Q: What does optB88-vdW give for a (0001) slab of Pd6Y2B (R-3m, #166) (slab thickness = 18.5 Å)?
A: The density of electronic states g(E) within roughly 0.2 eV on either side of the Fermi level is 0.470 states/eV per atom.